Relaxed structures from a DFT study of Mo at the coincidence interface of Ir(111) with N-terminated TiN(111)

They can include metastable forms and reference structures, such as a clean host or a free molecule. Learned potentials proposed many of the starting structures, and made any amorphous part.

A slab (Ir92N52Ti39), relaxed in r2SCAN with the first 42 atoms held:
183
Lattice="10.8748 0 0 -5.4374 9.4178 0 0 0 32.82" pbc="T T F"
Ti 7.55 0.943 12.436
Ti 2.505 2.425 12.401
Ti 5.468 3.04 12.425
Ti 3.389 5.272 12.439
Ti 1.255 7.512 12.445
Ti 4.16 8.182 12.442
Ti -3.866 8.955 12.449
Ti 4.538 0.226 12.466
Ti -0.409 1.743 12.467
Ti 8.428 3.881 12.514
Ti 0.479 4.67 12.451
Ti 6.262 5.952 12.511
Ti -1.74 6.808 12.533
N 2.852 0.74 13.329
N 0.884 2.955 13.33
N 3.794 3.553 13.323
N 10.813 0.065 13.393
N 5.825 1.366 13.387
N 6.695 4.219 13.409
N -1.159 5.136 13.415
N 1.765 5.807 13.392
N 4.616 6.474 13.441
N -3.465 7.292 13.416
N -0.461 7.974 13.44
N 8.801 2.199 13.454
N 2.506 8.688 13.609
Ir -0.15 0.739 15.307
Ir 2.589 0.84 15.314
Ir 7.947 0.832 15.347
Ir 5.299 0.952 15.302
Ir -1.645 3.09 15.284
Ir 1.109 3.146 15.314
Ir 3.842 3.274 15.309
Ir 6.533 3.367 15.304
Ir -0.319 5.431 15.304
Ir 2.393 5.567 15.305
Ir 5.172 5.687 15.282
Ir -4.112 7.881 15.309
Ir -1.415 7.909 15.284
Ir 1.184 7.924 15.351
Ir 3.858 7.929 15.352
Ir -2.922 5.562 15.463
N 2.925 0.715 6.503
N 5.857 1.442 6.509
N 8.781 2.173 6.516
N 0.832 2.898 6.504
N 3.768 3.619 6.501
N 6.696 4.344 6.516
N -1.258 5.071 6.519
N 1.671 5.795 6.51
N 4.605 6.517 6.514
N -3.348 7.238 6.519
N -0.422 7.961 6.517
N 2.509 8.69 6.511
N 5.434 9.413 6.511
Ti 1.253 1.207 7.239
Ti 4.18 1.926 7.234
Ti 2.093 4.101 7.236
Ti 5.021 4.828 7.249
Ti 2.931 7 7.25
Ti 9.198 0.482 7.252
Ti 7.104 2.653 7.256
Ti -0.841 3.379 7.255
Ti -2.928 5.551 7.268
Ti 0.001 6.269 7.261
Ti 5.859 7.729 7.259
Ti -2.091 8.445 7.256
Ti 0.834 9.167 7.251
N 4.594 0.233 8.787
N 7.529 0.961 8.792
N -0.42 1.693 8.786
N 2.508 2.41 8.777
N 5.444 3.137 8.788
N 8.366 3.868 8.808
N 0.41 4.591 8.793
N 3.35 5.306 8.782
N 6.28 6.03 8.807
N -1.681 6.755 8.811
N 1.252 7.483 8.793
N 4.181 8.206 8.792
N -3.766 8.923 8.794
Ti 10.839 0.027 9.909
Ti 2.919 0.706 9.874
Ti 5.848 1.399 9.902
Ti 8.75 2.167 9.926
Ti 0.819 2.911 9.877
Ti 3.782 3.62 9.865
Ti 6.695 4.334 9.918
Ti -1.253 5.077 9.928
Ti 1.712 5.805 9.904
Ti 4.616 6.545 9.922
Ti -3.357 7.245 9.926
Ti -0.401 7.939 9.931
Ti 2.51 8.686 9.913
N 9.194 0.479 11.139
N 1.239 1.211 11.084
N 4.182 1.914 11.078
N 7.115 2.635 11.124
N -0.839 3.384 11.118
N 2.102 4.109 11.08
N 5.027 4.821 11.108
N 0.012 6.288 11.13
N 2.932 7.006 11.136
N 5.836 7.729 11.127
N -2.102 8.446 11.119
N 0.84 9.166 11.138
N -2.93 5.551 11.16
Ir 1.195 0.068 17.505
Ir 3.901 0.079 17.517
Ir 6.592 0.082 17.53
Ir 9.326 0.063 17.538
Ir -0.204 2.393 17.506
Ir 2.516 2.421 17.495
Ir 7.919 2.409 17.497
Ir 5.214 2.455 17.503
Ir -1.57 4.727 17.538
Ir 1.136 4.745 17.501
Ir 3.849 4.791 17.508
Ir 6.551 4.806 17.536
Ir -2.875 7.149 17.544
Ir -0.173 7.112 17.511
Ir 2.51 7.118 17.532
Ir 5.236 7.162 17.502
Ir 1.155 1.636 19.726
Ir 3.872 1.646 19.739
Ir 6.59 1.646 19.715
Ir 9.309 1.636 19.728
Ir -0.21 3.989 19.723
Ir 2.509 3.988 19.733
Ir 5.235 3.997 19.743
Ir 7.948 3.99 19.727
Ir -1.567 6.344 19.748
Ir 1.157 6.337 19.73
Ir 3.872 6.349 19.741
Ir 6.589 6.346 19.728
Ir -2.919 8.692 19.738
Ir -0.189 8.706 19.736
Ir 2.515 8.696 19.735
Ir 5.244 8.696 19.723
Ir -1.57 3.196 21.942
Ir 6.58 3.213 21.947
Ir -4.278 7.922 21.945
Ir 5.241 0.848 21.958
Ir -0.206 0.854 21.958
Ir 2.514 0.859 21.963
Ir 7.95 0.853 21.964
Ir 1.161 3.207 21.952
Ir 3.873 3.199 21.969
Ir -2.916 5.566 21.954
Ir -0.205 5.554 21.959
Ir 2.511 5.568 21.964
Ir 5.239 5.563 21.973
Ir -1.558 7.91 21.976
Ir 1.168 7.92 21.963
Ir 3.884 7.904 21.973
Ir 3.89 0.048 24.144
Ir 1.13 0.053 24.133
Ir -1.577 4.781 24.149
Ir 6.606 0.069 24.151
Ir 9.316 0.078 24.177
Ir -0.246 2.407 24.16
Ir 2.528 2.441 24.155
Ir 7.951 2.426 24.159
Ir 5.229 2.468 24.189
Ir 1.145 4.801 24.157
Ir 3.877 4.772 24.189
Ir 6.569 4.785 24.193
Ir -2.889 7.112 24.168
Ir -0.228 7.117 24.198
Ir 2.557 7.099 24.187
Ir 5.216 7.08 24.212
Ir 1.175 1.599 26.296
Ir 3.833 1.61 26.303
Ir 6.622 1.67 26.277
Ir 2.34 3.931 26.299
Ir -0.307 3.968 26.27
Ir 7.968 3.964 26.289
Ir 1.199 6.367 26.269
Ir 6.74 6.412 26.266
Ir -2.935 8.736 26.297
Ir 2.535 8.688 26.28
Ir 5.197 8.702 26.286
Ir -0.161 8.771 26.308

A slab (Ir92MoN52Ti39), relaxed in r2SCAN with the first 42 atoms held:
184
Lattice="10.8748 0 0 -5.4374 9.4178 0 0 0 32.82" pbc="T T F"
Ti 7.55 0.943 12.436
Ti 2.505 2.425 12.401
Ti 5.468 3.04 12.425
Ti 3.389 5.272 12.439
Ti 1.255 7.512 12.445
Ti 4.16 8.182 12.442
Ti -3.866 8.955 12.449
Ti 4.538 0.226 12.466
Ti -0.409 1.743 12.467
Ti 8.428 3.881 12.514
Ti 0.479 4.67 12.451
Ti 6.262 5.952 12.511
Ti -1.74 6.808 12.533
N 2.851 0.74 13.329
N 0.884 2.955 13.33
N 3.794 3.553 13.324
N 10.812 0.065 13.394
N 5.825 1.366 13.387
N 6.695 4.219 13.409
N -1.159 5.136 13.415
N 1.765 5.807 13.392
N 4.616 6.474 13.442
N -3.465 7.292 13.416
N -0.461 7.974 13.44
N 8.801 2.199 13.454
N 2.506 8.688 13.609
Ir -0.15 0.739 15.307
Ir 2.589 0.84 15.314
Ir 7.947 0.832 15.347
Ir 5.299 0.951 15.302
Ir -1.645 3.09 15.284
Ir 1.109 3.146 15.314
Ir 3.842 3.274 15.309
Ir 6.533 3.368 15.304
Ir -0.319 5.431 15.304
Ir 2.393 5.567 15.305
Ir 5.172 5.687 15.282
Ir -4.112 7.881 15.308
Ir -1.414 7.909 15.284
Ir 1.184 7.924 15.351
Ir 3.858 7.929 15.352
Ir -2.922 5.562 15.462
N 2.925 0.715 6.504
N 5.857 1.442 6.51
N 8.78 2.174 6.517
N 0.831 2.898 6.505
N 3.767 3.619 6.501
N 6.696 4.344 6.517
N -1.258 5.071 6.52
N 1.671 5.795 6.511
N 4.605 6.517 6.515
N -3.348 7.237 6.52
N -0.422 7.96 6.518
N 2.508 8.689 6.512
N 5.434 9.414 6.512
Ti 1.253 1.207 7.24
Ti 4.18 1.926 7.235
Ti 2.092 4.101 7.236
Ti 5.021 4.828 7.25
Ti 9.198 0.482 7.252
Ti 7.103 2.653 7.257
Ti -0.842 3.379 7.257
Ti -2.929 5.551 7.269
Ti 0 6.269 7.262
Ti 2.931 7 7.25
Ti 5.859 7.729 7.26
Ti -2.092 8.445 7.257
Ti 0.834 9.167 7.252
N 4.594 0.233 8.787
N 7.529 0.961 8.792
N -0.42 1.693 8.787
N 2.508 2.41 8.778
N 5.444 3.137 8.788
N 8.366 3.868 8.808
N 0.41 4.591 8.793
N 3.35 5.306 8.783
N 6.28 6.029 8.807
N -1.681 6.755 8.812
N 1.252 7.483 8.794
N 4.181 8.205 8.792
N -3.767 8.923 8.794
Ti 10.839 0.026 9.909
Ti 2.92 0.706 9.874
Ti 5.849 1.399 9.901
Ti 8.751 2.166 9.927
Ti 0.82 2.911 9.878
Ti 3.782 3.62 9.864
Ti 6.695 4.334 9.918
Ti -1.253 5.076 9.928
Ti 1.712 5.805 9.905
Ti 4.617 6.544 9.922
Ti -3.356 7.245 9.927
Ti -0.401 7.938 9.932
Ti 2.511 8.684 9.914
N 9.194 0.479 11.139
N 1.239 1.211 11.084
N 4.182 1.914 11.078
N 7.115 2.635 11.124
N -0.839 3.384 11.118
N 2.102 4.108 11.08
N 5.027 4.821 11.108
N 0.013 6.287 11.13
N 2.932 7.006 11.136
N 5.836 7.729 11.127
N -2.101 8.445 11.119
N 0.84 9.166 11.138
N -2.93 5.551 11.16
Ir 1.195 0.068 17.503
Ir 3.901 0.079 17.514
Ir 6.59 0.082 17.527
Ir 9.327 0.065 17.525
Ir -0.203 2.393 17.506
Ir 2.517 2.42 17.496
Ir 7.92 2.409 17.497
Ir 5.213 2.454 17.5
Ir -1.569 4.728 17.542
Ir 1.135 4.746 17.503
Ir 3.848 4.79 17.508
Ir -0.175 7.114 17.513
Ir 2.507 7.117 17.531
Ir -2.875 7.151 17.546
Ir 5.238 7.162 17.501
Ir 6.555 4.805 17.552
Ir 1.155 1.638 19.732
Ir 3.87 1.644 19.744
Ir 6.592 1.644 19.714
Ir 9.311 1.632 19.724
Ir -0.207 3.987 19.728
Ir 2.509 3.986 19.738
Ir 5.234 3.995 19.739
Ir 7.948 3.989 19.73
Ir -1.565 6.345 19.746
Ir 1.158 6.338 19.734
Ir 6.587 6.347 19.73
Ir 3.869 6.35 19.732
Ir -2.919 8.697 19.739
Ir -0.189 8.709 19.741
Ir 2.518 8.699 19.72
Ir 5.237 8.703 19.715
Ir -1.58 3.209 21.933
Ir -4.277 7.908 21.924
Ir -0.208 0.854 21.959
Ir 2.509 0.86 21.97
Ir 5.24 0.854 21.963
Ir 7.959 0.853 21.955
Ir 1.164 3.204 21.96
Ir 3.885 3.205 21.953
Ir 6.583 3.208 21.955
Ir -0.199 5.548 21.965
Ir -2.923 5.559 21.959
Ir 2.515 5.565 21.968
Ir 5.238 5.559 21.971
Ir -1.567 7.913 21.977
Ir 1.166 7.92 21.964
Ir 3.881 7.91 21.956
Ir -1.58 4.756 24.141
Ir -2.934 7.132 24.128
Ir -0.195 7.142 24.143
Ir 1.124 0.081 24.185
Ir 3.885 0.067 24.151
Ir 6.606 0.083 24.167
Ir 9.314 0.07 24.183
Ir -0.228 2.402 24.24
Ir 2.508 2.415 24.212
Ir 7.961 2.423 24.172
Ir 5.219 2.461 24.203
Ir 1.173 4.783 24.159
Ir 3.879 4.765 24.177
Ir 6.541 4.766 24.205
Ir 2.553 7.101 24.196
Ir 5.218 7.093 24.164
Mo 1.153 1.625 26.287
Ir 3.811 1.588 26.312
Ir 6.683 1.661 26.293
Ir 2.369 3.934 26.321
Ir 7.934 3.954 26.289
Ir -0.239 4.061 26.3
Ir -1.552 6.363 26.334
Ir 1.114 6.36 26.311
Ir 6.71 6.414 26.288
Ir 5.165 8.643 26.306
Ir -2.906 8.709 26.328
Ir -0.187 8.746 26.331
Ir 2.548 8.698 26.295

A slab (Ir92N52Ti39), relaxed in r2SCAN with the first 42 atoms held:
183
Lattice="10.8748 0 0 -5.4374 9.4178 0 0 0 32.82" pbc="T T F"
Ti 7.55 0.943 12.436
Ti 2.505 2.425 12.401
Ti 5.468 3.04 12.425
Ti 3.389 5.272 12.439
Ti 1.255 7.512 12.445
Ti 4.16 8.182 12.442
Ti -3.866 8.955 12.449
Ti 4.538 0.226 12.466
Ti -0.409 1.743 12.467
Ti 8.428 3.881 12.514
Ti 0.479 4.67 12.451
Ti 6.262 5.952 12.511
Ti -1.74 6.808 12.533
N 2.852 0.74 13.329
N 0.884 2.955 13.33
N 3.794 3.553 13.323
N 10.813 0.065 13.393
N 5.825 1.366 13.387
N 6.695 4.219 13.409
N -1.159 5.136 13.415
N 1.765 5.807 13.392
N 4.616 6.474 13.441
N -3.465 7.292 13.416
N -0.461 7.974 13.44
N 8.801 2.199 13.454
N 2.506 8.688 13.609
Ir -0.15 0.739 15.307
Ir 2.589 0.84 15.314
Ir 7.947 0.832 15.347
Ir 5.299 0.952 15.302
Ir -1.645 3.09 15.284
Ir 1.109 3.146 15.314
Ir 3.842 3.274 15.309
Ir 6.533 3.367 15.304
Ir -0.319 5.431 15.304
Ir 2.393 5.567 15.305
Ir 5.172 5.687 15.282
Ir -4.112 7.881 15.309
Ir -1.415 7.909 15.284
Ir 1.184 7.924 15.351
Ir 3.858 7.929 15.352
Ir -2.922 5.562 15.463
N 2.926 0.715 6.505
N 5.858 1.442 6.51
N 8.781 2.173 6.517
N 0.833 2.897 6.505
N 3.768 3.619 6.501
N 6.697 4.343 6.517
N -1.257 5.07 6.52
N 1.672 5.794 6.511
N 4.606 6.517 6.515
N -3.346 7.237 6.52
N -0.421 7.96 6.518
N 2.51 8.689 6.512
N 5.436 9.413 6.512
Ti 1.254 1.206 7.239
Ti 4.181 1.926 7.235
Ti 2.093 4.1 7.236
Ti 5.022 4.828 7.25
Ti 9.199 0.482 7.252
Ti 7.105 2.653 7.256
Ti -0.84 3.378 7.256
Ti -2.927 5.55 7.268
Ti 0.002 6.269 7.261
Ti 2.932 6.999 7.25
Ti 5.86 7.728 7.259
Ti -2.09 8.444 7.257
Ti 0.836 9.167 7.252
N 4.594 0.233 8.788
N 7.529 0.961 8.793
N -0.419 1.693 8.787
N 2.508 2.41 8.779
N 5.444 3.137 8.788
N 8.367 3.868 8.808
N 0.411 4.59 8.794
N 3.35 5.306 8.783
N 6.281 6.03 8.807
N -1.681 6.755 8.812
N 1.253 7.483 8.794
N 4.182 8.206 8.793
N -3.766 8.923 8.795
Ti 10.839 0.027 9.909
Ti 2.919 0.705 9.874
Ti 5.849 1.398 9.902
Ti 8.75 2.167 9.927
Ti 0.819 2.911 9.877
Ti 3.782 3.62 9.864
Ti 6.695 4.333 9.919
Ti -1.253 5.077 9.927
Ti 1.712 5.805 9.905
Ti 4.617 6.545 9.922
Ti -3.357 7.244 9.926
Ti -0.401 7.938 9.932
Ti 2.511 8.685 9.914
N 9.194 0.479 11.139
N 1.24 1.211 11.084
N 4.182 1.914 11.078
N 7.115 2.635 11.124
N -0.84 3.384 11.119
N 2.102 4.108 11.08
N 5.027 4.821 11.109
N 0.013 6.287 11.13
N 2.932 7.006 11.136
N 5.837 7.729 11.127
N -2.101 8.446 11.12
N 0.84 9.166 11.138
N -2.929 5.551 11.16
Ir 1.196 0.068 17.5
Ir 3.902 0.08 17.515
Ir 6.592 0.083 17.527
Ir 9.328 0.067 17.525
Ir -0.204 2.395 17.501
Ir 2.516 2.42 17.495
Ir 7.92 2.412 17.501
Ir 5.215 2.455 17.503
Ir -1.572 4.732 17.545
Ir 1.135 4.746 17.501
Ir 3.852 4.792 17.509
Ir 6.554 4.81 17.549
Ir -2.875 7.147 17.547
Ir -0.174 7.114 17.514
Ir 2.508 7.118 17.531
Ir 5.239 7.162 17.502
Ir 1.155 1.639 19.729
Ir 3.869 1.646 19.74
Ir 6.594 1.645 19.716
Ir 9.311 1.635 19.719
Ir -0.209 3.99 19.724
Ir 2.507 3.989 19.729
Ir 5.231 3.989 19.747
Ir 7.955 3.988 19.743
Ir 1.16 6.341 19.733
Ir 3.874 6.352 19.733
Ir 6.586 6.351 19.749
Ir -2.921 8.695 19.735
Ir -0.189 8.71 19.736
Ir 2.521 8.7 19.72
Ir 5.241 8.706 19.711
Ir -1.566 6.346 19.752
Ir 1.163 3.204 21.948
Ir -4.278 7.921 21.944
Ir 3.882 7.912 21.947
Ir -0.206 0.856 21.955
Ir 2.504 0.86 21.965
Ir 5.239 0.857 21.953
Ir 7.959 0.857 21.954
Ir -1.573 3.211 21.955
Ir 3.872 3.202 21.961
Ir 6.581 3.211 21.961
Ir -2.921 5.566 21.971
Ir -0.2 5.555 21.964
Ir 2.512 5.567 21.962
Ir 5.231 5.559 21.985
Ir -1.564 7.921 21.975
Ir 1.164 7.927 21.954
Ir 3.871 0.091 24.146
Ir -2.93 7.149 24.127
Ir -0.186 7.156 24.134
Ir 1.124 0.114 24.215
Ir 6.617 0.088 24.15
Ir 9.341 0.082 24.195
Ir -0.217 2.427 24.165
Ir 2.482 2.406 24.186
Ir 7.964 2.424 24.185
Ir 5.222 2.47 24.175
Ir -1.582 4.768 24.15
Ir 1.188 4.768 24.158
Ir 3.868 4.778 24.189
Ir 6.541 4.766 24.196
Ir 2.55 7.119 24.165
Ir 5.207 7.092 24.176
Ir 3.861 1.667 26.282
Ir 6.602 1.675 26.275
Ir 2.387 3.817 26.284
Ir 7.942 3.961 26.288
Ir -0.209 4.132 26.289
Ir -1.54 6.384 26.32
Ir 1.149 6.392 26.284
Ir 6.73 6.42 26.28
Ir 5.2 8.526 26.263
Ir -2.869 8.715 26.299
Ir 2.536 8.694 26.276
Ir -0.172 8.753 26.334

A slab (Ir93MoN52Ti39, net moment 0.8 μB), relaxed in r2SCAN with the first 42 atoms held:
185
Lattice="10.8748 0 0 -5.4374 9.4178 0 0 0 32.82" pbc="T T F"
Ti 7.55 0.943 12.436
Ti 2.505 2.425 12.401
Ti 5.468 3.04 12.425
Ti 3.389 5.272 12.439
Ti 1.255 7.512 12.445
Ti 4.16 8.182 12.442
Ti -3.866 8.955 12.449
Ti 4.538 0.226 12.466
Ti -0.409 1.743 12.467
Ti 8.428 3.881 12.514
Ti 0.479 4.67 12.451
Ti 6.262 5.952 12.511
Ti -1.74 6.808 12.533
N 2.851 0.74 13.329
N 0.884 2.955 13.33
N 3.794 3.553 13.324
N 10.812 0.065 13.394
N 5.825 1.366 13.387
N 6.695 4.219 13.409
N -1.159 5.136 13.415
N 1.765 5.807 13.392
N 4.616 6.474 13.442
N -3.465 7.292 13.416
N -0.461 7.974 13.44
N 8.801 2.199 13.454
N 2.506 8.688 13.609
Ir -0.15 0.739 15.307
Ir 2.589 0.84 15.314
Ir 7.947 0.832 15.347
Ir 5.299 0.951 15.302
Ir -1.645 3.09 15.284
Ir 1.109 3.146 15.314
Ir 3.842 3.274 15.309
Ir 6.533 3.368 15.304
Ir -0.319 5.431 15.304
Ir 2.393 5.567 15.305
Ir 5.172 5.687 15.282
Ir -4.112 7.881 15.308
Ir -1.414 7.909 15.284
Ir 1.184 7.924 15.351
Ir 3.858 7.929 15.352
Ir -2.922 5.562 15.462
Mo 6.279 6.033 5.509
N 4.686 6.5 6.349
N 6.68 4.422 6.353
N -3.41 7.184 6.361
N 2.922 0.689 6.487
N 5.867 1.461 6.486
N 8.757 2.193 6.497
N 0.831 2.901 6.475
N 3.782 3.631 6.525
N -1.274 5.082 6.542
N 1.699 5.809 6.49
N -0.442 7.962 6.494
N 2.518 8.675 6.487
N 5.434 9.401 6.533
Ti 1.268 1.228 7.249
Ti 4.181 1.894 7.239
Ti 2.071 4.106 7.246
Ti 0.837 9.168 7.239
Ti 9.162 0.504 7.255
Ti 7.09 2.656 7.302
Ti -0.835 3.359 7.265
Ti 0.033 6.289 7.263
Ti 2.934 7.008 7.298
Ti -2.081 8.443 7.307
Ti 4.919 4.73 7.505
Ti -2.788 5.514 7.524
Ti 5.818 7.878 7.509
N 4.594 0.237 8.73
N 7.534 0.96 8.737
N 5.452 3.131 8.743
N 3.357 5.316 8.742
N 1.248 7.482 8.737
N 4.177 8.2 8.747
N -0.427 1.709 8.761
N 2.496 2.398 8.753
N 8.358 3.87 8.766
N 0.429 4.59 8.767
N 6.279 6.027 8.821
N -1.683 6.764 8.767
N -3.769 8.918 8.753
Ti 10.831 0.039 9.925
Ti 2.885 0.688 9.883
Ti 5.822 1.418 9.88
Ti 8.753 2.202 9.924
Ti 0.82 2.913 9.886
Ti 3.77 3.602 9.896
Ti 1.744 5.788 9.899
Ti -0.4 7.916 9.912
Ti 2.532 8.701 9.9
Ti 6.695 4.355 9.979
Ti -1.234 5.081 9.954
Ti 4.634 6.526 9.975
Ti -3.378 7.22 9.992
N 9.181 0.489 11.139
N 1.241 1.219 11.091
N 4.18 1.897 11.079
N 7.112 2.625 11.118
N -0.834 3.381 11.124
N 2.093 4.105 11.087
N 5.019 4.812 11.124
N 0.028 6.296 11.13
N 2.928 7.013 11.13
N 5.833 7.737 11.143
N -2.094 8.447 11.111
N 0.843 9.164 11.116
N -2.92 5.551 11.176
Ir 1.195 0.067 17.504
Ir 3.902 0.078 17.517
Ir 6.591 0.082 17.528
Ir 9.326 0.064 17.526
Ir -0.204 2.394 17.504
Ir 2.516 2.42 17.494
Ir 7.919 2.41 17.497
Ir 5.213 2.456 17.502
Ir -1.57 4.727 17.542
Ir 1.135 4.745 17.503
Ir 3.849 4.79 17.51
Ir 6.552 4.806 17.538
Ir -2.876 7.149 17.545
Ir -0.174 7.113 17.513
Ir 2.507 7.117 17.531
Ir 5.238 7.162 17.499
Ir 1.156 1.636 19.725
Ir 3.873 1.645 19.742
Ir 6.591 1.645 19.716
Ir 9.309 1.632 19.722
Ir -0.21 3.985 19.728
Ir 2.51 3.986 19.735
Ir 5.235 3.995 19.744
Ir 7.948 3.987 19.731
Ir -1.568 6.342 19.748
Ir 1.158 6.337 19.734
Ir 3.871 6.349 19.734
Ir 6.588 6.344 19.732
Ir -2.92 8.692 19.74
Ir -0.189 8.706 19.741
Ir 2.519 8.697 19.721
Ir 5.239 8.698 19.714
Ir -4.277 7.919 21.947
Ir 5.243 0.85 21.958
Ir -0.209 0.851 21.95
Ir 2.512 0.858 21.963
Ir 7.955 0.85 21.953
Ir -1.569 3.201 21.956
Ir 1.163 3.203 21.955
Ir 3.874 3.198 21.971
Ir 6.58 3.209 21.953
Ir -0.2 5.547 21.962
Ir -2.922 5.558 21.961
Ir 2.514 5.566 21.966
Ir 5.236 5.561 21.972
Ir -1.563 7.909 21.976
Ir 1.165 7.918 21.963
Ir 3.878 7.906 21.953
Ir 1.133 0.063 24.147
Ir 3.891 0.067 24.145
Ir 1.175 4.782 24.147
Ir -2.926 7.128 24.138
Ir -0.191 7.138 24.143
Ir 6.608 0.075 24.161
Ir 9.313 0.07 24.175
Ir -0.237 2.402 24.188
Ir 2.531 2.428 24.16
Ir 7.952 2.418 24.179
Ir 5.229 2.463 24.197
Ir -1.579 4.755 24.152
Ir 3.88 4.779 24.199
Ir 6.541 4.77 24.197
Ir 2.55 7.105 24.193
Ir 5.207 7.09 24.191
Ir 1.175 1.598 26.299
Ir 3.845 1.602 26.306
Ir 6.617 1.665 26.286
Ir 2.386 3.914 26.294
Ir -0.226 4.025 26.299
Ir 7.924 3.956 26.289
Ir -1.549 6.343 26.324
Ir 1.113 6.334 26.303
Ir 6.707 6.413 26.292
Ir -2.915 8.708 26.327
Ir -0.167 8.717 26.328
Ir 2.555 8.703 26.285
Ir 5.191 8.691 26.289
